Calculated properties

Q: What does PBEsol give for substitutional lutetium on the yttrium site in tetragonal Y2ScGa9 (P4/mmm, no. 123) (1 in 4)?
A: The ΔE_sub is 0.2 eV.

Q: What does PBEsol give for a neutral osmium vacancy in monoclinic Rb2OsO2F4 (C2/m, no. 12) (36-atom cell)?
A: The maximum local spin moment is 0.306 μ_B.

Q: What does r²SCAN give for trigonal Mg2YAs2 (P-3m1, no. 164)?
A: The lattice parameter along the a axis is 4.307 Å, the c lattice constant is 6.918 Å, the density is 4.293 g/cm3, the avg. NN distance rNN is 2.690 Å and the shortest interatomic contact is 2.608 Å.

Task: estimate the vdW-DF3-opt2 result for tetragonal SrTiN2(100) (P4/nmm, no. 129) (5.8 Å film).
Answer: electron affinity 2.2 eV

Q: What does HSE06 give for the neutral boron interstitial in orthorhombic Y6Zn5Sn (Immm, no. 71) (24-atom cell, from the pure elements) (remark: doubtful: it includes the strain energy of another functional's geometry)?
A: The formation energy E_f is 1.2 eV.

Q: What does HSE06+D3 give for a sheet of BiScTe3 (R3m) (2 layers) (remark: doubtful)?
A: The cleavage energy is 0.3 J m-2.

Task: estimate the HSE06 result for a neutral cadmium vacancy (site 1 of 4) in monoclinic ordered Cd0.8Zn0.2Te (Cm, no. 8) (30-atom cell, from the pure elements) (remark: doubtful: it includes the strain energy of another functional's geometry).
Answer: formation energy E_f 3.5 eV

In experiments on Al2O3 (phase not stated), the mean surface energy is 0.905 J/m² (face).
Task: estimate the PBEsol result for monoclinic Al2O3(010) (C2/c, no. 15) (8.6 Å film).
Answer: surface energy γ 1.7 J m-2

Task: estimate the PBEsol result for tetragonal VIr2Zn(110) (P4/mmm, no. 123) (7.9 Å film).
Answer: density of electronic states g(E) within roughly 0.2 eV on either side of the Fermi level 0.749 states/eV per atom

Q: What does PET-OMAD-S (machine-learned potential) give for triclinic Ni8PtSi3 (P1, no. 1) (far pair) (remark: doubtful: the cells may differ in a second way, such as a distortion that only some of them made, so their differences needn't come from the stated change)?
A: The defect–defect interaction energy (negative if attractive) is -0.057 eV.

Task: estimate the SG4 result for the (100) surface of Au2Ag2SnBi (I4mm) (8.3 Å film).
Answer: density of electronic states g(E) within roughly 0.2 eV on either side of the Fermi level 0.423 states/eV per atom

Q: What does HSE06 give for substitutional platinum on the hafnium site (12-fold site) in tetragonal Hf5Te4 (I4/m, no. 87) (6.67% Pt)?
A: The density of electronic states g(E) within roughly 0.4 eV on either side of the Fermi level is 0.435 states/eV per atom.